LiNbF$_{6}$ [R$\bar{3}$, #148], $\mathrm{Va_{Li}}$ (q = 0) center, 32-site supercell | PBE | net spin magnetisation per cell: 1 Bohr magnetons | maximum atom-resolved spin moment: 0.087 Bohr magnetons
Mo$_{4}$S$_{5}$Se$_{3}$ [P3m1, #156], $\mathrm{Va_{Mo}}$ (q = 0) center (site 2 of 4), 36-site supercell | PBE+D3(BJ) (remark: doubtful) | net spin magnetisation per cell: 0.252 Bohr magnetons | maximum atom-resolved spin moment: 0.027 Bohr magnetons
In$_{3}$GaP$_{4}$ [R3m, #160], $\mathrm{Va_{In}}$ (q = 0) center (site 2 of 3), 32-site supercell | PBEsol (remark: doubtful: the moment doesn't fit the electron count, so bands are partly filled on this k-mesh) | net spin magnetisation per cell: 0.840 Bohr magnetons | maximum atom-resolved spin moment: 0.222 Bohr magnetons
YScAl$_{4}$N$_{6}$ [Cm, #8], $\mathrm{Va_{Al}}$ (q = 0) center (site 2 of 2), 36-site supercell | r2SCAN | net spin magnetisation per cell: 3 Bohr magnetons | maximum atom-resolved spin moment: 0.515 Bohr magnetons
ZrNbFe$_{4}$ [F$\bar{4}$3m, #216], $\mathrm{Zr_{Fe}}$ (q = 0) center, 24-site supercell | PBE (remark: doubtful) | net spin magnetisation per cell: 19.61 Bohr magnetons
Cu2InGaO4 [C2/m], neutral In vacancy, 32-atom cell | r2SCAN (remark: doubtful) | net spin magnetisation per cell: 3 Bohr magnetons | maximum atom-resolved spin moment: 0.291 Bohr magnetons
CaCdSSe [Pmm2, #25], $\mathrm{Ga_{Cd}}$ center, 25% Ga doping | SCAN (remark: doubtful) | net spin magnetisation per cell: 0.185 Bohr magnetons | maximum atom-resolved spin moment: 0.051 Bohr magnetons
MgCr$_{2}$O$_{4}$ [I4$_{1}$/amd, #141], $\mathrm{Cr_{Mg}}$ (q = 0) center, 28-site supercell | PBEsol | net spin magnetisation per cell: 4 Bohr magnetons | maximum atom-resolved spin moment: 2.676 Bohr magnetons
CsKHI [P4mm, #99], $\mathrm{Te_{I}}$ center, 1/8 substitution | PBEsol | net spin magnetisation per cell: 1 Bohr magnetons | maximum atom-resolved spin moment: 0.175 Bohr magnetons
SiGe [Cm, #8], $\mathrm{Va_{Si}}$ (q = 0) center (next to 2 Ge and 2 Si), 36-site supercell | HSE06 (remark: doubtful) | net spin magnetisation per cell: 2 Bohr magnetons
AlGaPAs [Pmm2, #25], $\mathrm{Va_{As}}$ (q = 0) center, 32-site supercell | PBEsol (remark: doubtful: the moment doesn't fit the electron count, so bands are partly filled on this k-mesh) | net spin magnetisation per cell: 0.703 Bohr magnetons | maximum atom-resolved spin moment: 0.050 Bohr magnetons
SnGe$_{3}$Si$_{2}$N$_{8}$ [Pm, #6], $\mathrm{Va_{Ge}}$ (q = 0) center (site 3 of 3), 28-site supercell | PBE | net spin magnetisation per cell: 4 Bohr magnetons
InAlPAs [P3m1, #156], $\mathrm{S_{P}}$ center, 1/9 substitution | PBEsol (remark: doubtful) | net spin magnetisation per cell: 0.002 Bohr magnetons | maximum atom-resolved spin moment: 0.000 Bohr magnetons
GeSi$_{2}$N$_{4}$ [Pm, #6], $\mathrm{Al_{Ge}}$ center (site 1 of 2), 1/4 substitution | PBE (remark: doubtful: the moment doesn't fit the electron count, so bands are partly filled on this k-mesh) | net spin magnetisation per cell: 0.688 Bohr magnetons | maximum atom-resolved spin moment: 0.073 Bohr magnetons
ilmenite LiNbO$_{3}$, $\mathrm{Va_{Nb}}$ (q = 0) center, 40-site supercell | PBEsol | net spin magnetisation per cell: 5 Bohr magnetons | maximum atom-resolved spin moment: 0.805 Bohr magnetons
löllingite (FeAs$_{2}$), $\mathrm{S_{As}}$ center, 1/16 substitution | PBE | net spin magnetisation per cell: 0.983 Bohr magnetons | maximum atom-resolved spin moment: 0.442 Bohr magnetons
Al2Ga2PAs3 [Pm], neutral Al vacancy (next to 4 As), 32-atom cell | LDA (remark: doubtful: the moment doesn't fit the electron count, so bands are partly filled on this k-mesh) | net spin magnetisation per cell: 1.536 Bohr magnetons | maximum atom-resolved spin moment: 0.105 Bohr magnetons
GaSb, $\mathrm{Va_{Ga}}$ (q = 0) center, 32-site supercell | HSEsol | net spin magnetisation per cell: 3 Bohr magnetons | maximum atom-resolved spin moment: 0.201 Bohr magnetons
WMoSe4 [P-3m1], Bi substituting for Se (site 2 of 4), 1 in 24 | PBE+D3(BJ) (remark: doubtful) | net spin magnetisation per cell: 0.500 Bohr magnetons | maximum atom-resolved spin moment: 0.078 Bohr magnetons
Ga$_{4}$Se$_{3}$S [P3m1, #156], $\mathrm{Zn_{Ga}}$ center (site 3 of 4), 1/16 substitution | LDA (remark: doubtful) | net spin magnetisation per cell: 0.000 Bohr magnetons | maximum atom-resolved spin moment: 0.000 Bohr magnetons
zuktamrurite (FeP$_{2}$), $\mathrm{Va_{P}}$ (q = 0) center, 24-site supercell | PBE | net spin magnetisation per cell: 0.985 Bohr magnetons | maximum atom-resolved spin moment: 0.233 Bohr magnetons
Li2BiSbO6 [R3], neutral Sb interstitial, 40-atom cell | PBEsol | net spin magnetisation per cell: 1 Bohr magnetons | maximum atom-resolved spin moment: 0.169 Bohr magnetons
Li₂TiMoO₆ [No. 146], Zn atom occupying a Li lattice site (6-fold site), 25% Zn doping | PBE (remark: doubtful: the run may have ended in a false, metastable or unconverged electronic or spin state) | net spin magnetisation per cell: 0.008 Bohr magnetons | maximum atom-resolved spin moment: 0.002 Bohr magnetons
MgZn$_{5}$O$_{6}$ [Cm, #8], $\mathrm{N_{O}}$ center (site 5 of 6), 16.7% N doping | AM05 (remark: doubtful) | net spin magnetisation per cell: 0.119 Bohr magnetons | maximum atom-resolved spin moment: 0.072 Bohr magnetons
BaSrTi2O6 [R3m], Bi substituting for Ti (site 2 of 2), 12.5% Bi | PBEsol (remark: doubtful) | net spin magnetisation per cell: 0.406 Bohr magnetons | maximum atom-resolved spin moment: 0.083 Bohr magnetons
SnSiO$_{4}$ [I4$_{1}$/amd, #141], $\mathrm{Va_{Sn}}$ (q = 0) center, 36-site supercell | PBE | net spin magnetisation per cell: 4 Bohr magnetons | maximum atom-resolved spin moment: 0.456 Bohr magnetons
SiO$_{2}$ [C2, #5], $\mathrm{Al_{Si}}$ center (site 3 of 3), 1/8 substitution | PBE+D3 | net spin magnetisation per cell: 1 Bohr magnetons | maximum atom-resolved spin moment: 0.160 Bohr magnetons
LiCrO$_{2}$ [C2/m, #12], $\mathrm{Va_{Li}}$ (q = 0) center, 32-site supercell | HSE06 (remark: doubtful) | net spin magnetisation per cell: 0.499 Bohr magnetons | maximum atom-resolved spin moment: 2.858 Bohr magnetons
CdMgZn2Se4 [P-42m], neutral Zn vacancy, 32-atom cell | PBE (remark: doubtful: the moment doesn't fit the electron count, so bands are partly filled on this k-mesh) | net spin magnetisation per cell: 0.886 Bohr magnetons | maximum atom-resolved spin moment: 0.094 Bohr magnetons
Zn$_{2}$SSe [P$\bar{4}$m2, #115], $\mathrm{Va_{Zn}}$ (q = 0) center, 32-site supercell | PBE (remark: doubtful: the moment doesn't fit the electron count, so bands are partly filled on this k-mesh) | net spin magnetisation per cell: 0.886 Bohr magnetons | maximum atom-resolved spin moment: 0.145 Bohr magnetons
sinoite (Si$_{2}$N$_{2}$O), $\mathrm{Sb_{Si}}$ center, 1/12 substitution | r2SCAN | net spin magnetisation per cell: 0.999 Bohr magnetons | maximum atom-resolved spin moment: 0.229 Bohr magnetons
W$_{3}$MoSe$_{8}$ [P$\bar{6}$m2, #187], $\mathrm{Fe_{W}}$ center (site 2 of 2), 1/9 substitution | rev-vdW-DF2 | net spin magnetisation per cell: 1.999 Bohr magnetons | maximum atom-resolved spin moment: 1.389 Bohr magnetons